With HSE06 on r2SCAN geometries, we obtain for an In atom (bonded to 5 O and 1 H; to 5 O without the defect; 1.77 Å from the defect) at interstitial H (charge -1; as H on metal; nearest metals Zn at 1.6 Å, In at 1.8 Å, Ga at 2.5 Å, Zn at 3.0 Å and In at 3.2 Å) in amorphous InGaZnO4 (cooled at 270 K/ps) (remark: such values missed their lab check, which had only other elements; a learned potential made the glass; usually not the lowest form at this charge) a quadrupole coupling C_Q of ¹¹⁵In of -260 MHz. Calculations on an In atom (bonded to 6 O at 2.07 to 2.35 Å) in amorphous In-Ga-Zn oxide (In:Ga:Zn = 5:1:6) (defect-free, quenched sample 2) with HSE06 on r2SCAN geometries (remark: such values missed their lab check, which had only other elements; a learned potential made the glass) yield a quadrupole coupling C_Q of ¹¹⁵In of -228 MHz. Calculations on an In atom (bonded to 5 O at 2.07 to 2.19 Å) in amorphous In-Ga-Zn oxide (In:Ga:Zn = 4:2:3) (defect-free, quenched sample 5) with LAK on r2SCAN geometries (remark: such values missed their lab check, which had only other elements; a learned potential made the glass) yield a quadrupole coupling C_Q of ¹¹⁵In of 101 MHz. Calculations on an In atom (bonded to 6 O; 3.90 Å from the defect) at an O vacancy holding one H (charge +1; as H on metal; the missing O was bonded to 1 In and 2 Zn; nearest metals Zn at 1.9 Å, In at 2.0 Å, Zn at 2.0 Å, In at 3.2 Å and Zn at 3.3 Å) in amorphous In-Zn mixed oxide with a molar In-to-Zn ratio of 1:2 with LAK on r2SCAN geometries (remark: such values missed their lab check, which had only other elements; a learned potential made the glass) yield a quadrupole coupling C_Q of ¹¹⁵In of -119 MHz. Calculations on an In atom (bonded to 6 O at 2.03 to 2.26 Å) in amorphous In2O3 (defect-free, quenched sample 1) with HSE06 on r2SCAN geometries (remark: such values missed their lab check, which had only other elements; a learned potential made the glass; the sign means little, as η is near 1) yield a quadrupole coupling C_Q of ¹¹⁵In of 193 MHz. Calculations on an In atom (bonded to 4 O and 1 H; to 5 O without the defect; 1.93 Å from the defect) at an O vacancy holding two H (charge +2; as one H on metal and a hydroxyl; the missing O was bonded to 1 In and 3 Zn; nearest metals In at 2.0 Å, Zn at 2.1 Å, Zn at 2.3 Å, Zn at 2.8 Å and Zn at 3.1 Å) in non-crystalline In–Ga–Zn oxide with [In]:[Ga]:[Zn] = 3:1:1 with HSE06 on r2SCAN geometries (remark: such values missed their lab check, which had only other elements; a learned potential made the glass) yield a quadrupole coupling C_Q of ¹¹⁵In of 87 MHz. With HSE06 on r2SCAN geometries, we obtain for an In atom (bonded to 6 O; 3.86 Å from the defect) at interstitial H (charge +1; as a hydroxyl; nearest metals In at 2.5 Å, In at 2.7 Å, In at 2.7 Å, In at 2.9 Å and In at 3.0 Å) in amorphous In-Ga mixed oxide with a molar In-to-Ga ratio of 3:1 (remark: such values missed their lab check, which had only other elements; a learned potential made the glass; includes a lasting rearrangement of the glass) a quadrupole coupling C_Q of ¹¹⁵In of -142 MHz. Calculations on an In atom (bonded to 6 O; 3.56 Å from the defect) at interstitial H (charge -1; as a hydroxyl; nearest metals Ga at 2.7 Å, Zn at 2.7 Å, In at 2.9 Å, In at 2.9 Å and In at 3.1 Å) in non-crystalline In–Ga–Zn oxide with [In]:[Ga]:[Zn] = 2:2:1 with LAK on r2SCAN geometries (remark: such values missed their lab check, which had only other elements; a learned potential made the glass; metals trap two of the electrons, and in HSE06 such forms are almost never as stable as charge +1) yield a quadrupole coupling C_Q of ¹¹⁵In of 203 MHz. With LAK on r2SCAN geometries, we obtain for an In atom (bonded to 6 O; 2.63 Å from the defect) at interstitial H (charge -1; as H on metal; nearest metals In at 1.8 Å, Ga at 2.4 Å, In at 2.6 Å, In at 3.2 Å and Zn at 3.4 Å) in amorphous In-Ga-Zn oxide (In:Ga:Zn = 2:1:1) (remark: such values missed their lab check, which had only other elements; a learned potential made the glass; usually not the lowest form at this charge; includes a lasting rearrangement of the glass; the sign means little, as η is near 1) a quadrupole coupling C_Q of ¹¹⁵In of 229 MHz. Calculations on an In atom (bonded to 4 O; to 5 O without the defect; 3.38 Å from the defect) at an O vacancy (charge +2; the missing O was bonded to 4 In; nearest metals In at 2.2 Å, In at 2.2 Å, In at 2.7 Å, In at 3.4 Å and In at 3.7 Å) in non-crystalline In–Ga–Zn oxide with [In]:[Ga]:[Zn] = 4:1:1 with HSE06 on r2SCAN geometries (remark: such values missed their lab check, which had only other elements; a learned potential made the glass; includes a lasting rearrangement of the glass; the sign means little, as η is near 1) yield a quadrupole coupling C_Q of ¹¹⁵In of -255 MHz. With DFT-r2SCAN, we obtain for an In atom (with a share of the trapped electrons; neighbours O at 2.18, 2.26, 2.26, 2.34 and 2.43 Å; nearest metal In at 2.80 Å; 2.59 Å from the defect) at interstitial H (charge -1; as a hydroxyl; nearest metals In at 2.6 Å, In at 2.6 Å, Zn at 2.7 Å, In at 2.7 Å and Zn at 2.7 Å) in amorphous In-Zn mixed oxide with a molar In-to-Zn ratio of 1:1 (remark: such values missed their lab check, which had only other elements; a learned potential made the glass; the structure isn't a minimum in HSE06; it may ionize in a larger cell; metals trap two of the electrons, and in HSE06 such forms are almost never as stable as charge +1; includes a lasting rearrangement of the glass) a quadrupole coupling C_Q of ¹¹⁵In of 284 MHz and a field-gradient asymmetry η of 0.21. With LAK on r2SCAN geometries, we obtain for an In atom (bonded to 6 O at 2.14 to 2.25 Å) in non-crystalline In–Ga–Zn oxide with [In]:[Ga]:[Zn] = 3:1:2 (defect-free, quenched sample 3) (remark: such values missed their lab check, which had only other elements; a learned potential made the glass) a quadrupole coupling C_Q of ¹¹⁵In of 165 MHz. Calculations on an In atom (bonded to 6 O at 2.12 to 2.30 Å) in non-crystalline In–Ga–Zn oxide with [In]:[Ga]:[Zn] = 1:1:2 (defect-free, quenched sample 6) with DFT-r2SCAN (remark: such values missed their lab check, which had only other elements; a learned potential made the glass) yield a quadrupole coupling C_Q of ¹¹⁵In of -128 MHz and a field-gradient asymmetry η of 0.75. With DFT-r2SCAN, we obtain for an In atom (bonded to 5 O; 3.42 Å from the defect) at an O vacancy holding one H (charge +1; as H on metal; the missing O was bonded to 3 In and 1 Zn; nearest metals In at 2.0 Å, In at 2.4 Å, In at 2.5 Å, Zn at 2.9 Å and In at 3.4 Å) in amorphous In-Ga-Zn oxide (In:Ga:Zn = 5:1:3) (remark: such values missed their lab check, which had only other elements; a learned potential made the glass; the structure isn't a minimum in HSE06) a quadrupole coupling C_Q of ¹¹⁵In of 229 MHz and a field-gradient asymmetry η of 0.80. With DFT-r2SCAN, we obtain for an In atom (bonded to 5 O; to 6 O without the defect; 2.55 Å from the defect) at an O vacancy (charge 0; the missing O was bonded to 4 In; nearest metals In at 1.7 Å, In at 2.1 Å, In at 2.5 Å, In at 2.6 Å and Ga at 3.8 Å) in amorphous In-Ga mixed oxide with a molar In-to-Ga ratio of 1:1 (remark: such values missed their lab check, which had only other elements; a learned potential made the glass; includes a lasting rearrangement of the glass) a quadrupole coupling C_Q of ¹¹⁵In of 298 MHz and a field-gradient asymmetry η of 0.84. Calculations on an In atom (bonded to 5 O; to 6 O without the defect; 2.60 Å from the defect) at an O vacancy holding one H (charge -1; as H on metal; the missing O was bonded to 2 In, 1 Ga and 1 Zn; nearest metals In at 1.5 Å, In at 1.8 Å, In at 2.6 Å, In at 2.8 Å and Ga at 3.4 Å) in non-crystalline In–Ga–Zn oxide with [In]:[Ga]:[Zn] = 2:3:1 with HSE06 on r2SCAN geometries (remark: such values missed their lab check, which had only other elements; a learned potential made the glass; metals trap two of the electrons, and in HSE06 such forms are almost never as stable as charge +1) yield a quadrupole coupling C_Q of ¹¹⁵In of 178 MHz. With HSE06 on r2SCAN geometries, we obtain for an In atom (bonded to 6 O; 2.92 Å from the defect) at interstitial H (charge -1; as H on metal; nearest metals Ga at 1.5 Å, Ga at 2.6 Å, Ga at 2.9 Å, In at 2.9 Å and In at 3.3 Å) in amorphous In-Ga oxide (In:Ga = 2:1) (remark: such values missed their lab check, which had only other elements; a learned potential made the glass; usually not the lowest form at this charge; includes a lasting rearrangement of the glass) a quadrupole coupling C_Q of ¹¹⁵In of -322 MHz. With LAK on r2SCAN geometries, we obtain for an In atom (bonded to 5 O; 2.47 Å from the defect) at interstitial H (charge +1; as a hydroxyl; nearest metals In at 2.5 Å, In at 2.7 Å, In at 2.7 Å, In at 2.9 Å and Ga at 2.9 Å) in non-crystalline In–Ga–Zn oxide with [In]:[Ga]:[Zn] = 3:2:1 (remark: such values missed their lab check, which had only other elements; a learned potential made the glass) a quadrupole coupling C_Q of ¹¹⁵In of -311 MHz. Calculations on an In atom (bonded to 5 O; 1.98 Å from the defect) at an O vacancy (charge +2; the missing O was bonded to 1 In and 3 Zn; nearest metals Zn at 1.7 Å, In at 2.0 Å, Zn at 2.6 Å, Zn at 3.1 Å and Zn at 3.2 Å) in amorphous In-Zn mixed oxide with a molar In-to-Zn ratio of 1:3 with LAK on r2SCAN geometries (remark: such values missed their lab check, which had only other elements; a learned potential made the glass; the sign means little, as η is near 1) yield a quadrupole coupling C_Q of ¹¹⁵In of 58 MHz. With HSE06 on r2SCAN geometries, we obtain for an In atom (bonded to 5 O; to 6 O without the defect; 2.16 Å from the defect) at an O vacancy (charge 0; the missing O was bonded to 2 In and 2 Zn; nearest metals In at 2.0 Å, In at 2.2 Å, Zn at 2.6 Å, Zn at 3.1 Å and In at 3.7 Å) in amorphous In-Ga-Zn oxide (In:Ga:Zn = 2:1:2) (remark: such values missed their lab check, which had only other elements; a learned potential made the glass; it may ionize in a larger cell) a quadrupole coupling C_Q of ¹¹⁵In of 173 MHz. Calculations on an In atom (bonded to 6 O at 2.04 to 2.39 Å) in amorphous In-Zn mixed oxide with a molar In-to-Zn ratio of 5:1 (defect-free, quenched sample 1) with DFT-r2SCAN (remark: such values missed their lab check, which had only other elements; a learned potential made the glass; the sign means little, as η is near 1) yield a quadrupole coupling C_Q of ¹¹⁵In of -227 MHz and a field-gradient asymmetry η of 0.92. With DFT-r2SCAN, we obtain for an In atom (bonded to 5 O at 2.01 to 2.23 Å) in non-crystalline In–Ga–Zn oxide with [In]:[Ga]:[Zn] = 1:2:1 (defect-free, quenched sample 4) (remark: such values missed their lab check, which had only other elements; a learned potential made the glass) a quadrupole coupling C_Q of ¹¹⁵In of -267 MHz and a field-gradient asymmetry η of 0.73. Calculations on an In atom (neighbours O at 2.01, 2.05, 2.08, 2.26 and 2.34 Å; nearest metal In at 3.27 Å; 2.51 Å from the defect) at an O vacancy (charge +2; the missing O was bonded to 3 In and 1 Zn; nearest metals In at 2.5 Å, In at 2.5 Å, In at 2.6 Å, Zn at 2.7 Å and In at 3.3 Å) in amorphous In-Ga-Zn oxide (In:Ga:Zn = 10:1:1) with DFT-r2SCAN (remark: such values missed their lab check, which had only other elements; a learned potential made the glass; the sign means little, as η is near 1) yield a quadrupole coupling C_Q of ¹¹⁵In of -272 MHz and a field-gradient asymmetry η of 0.98.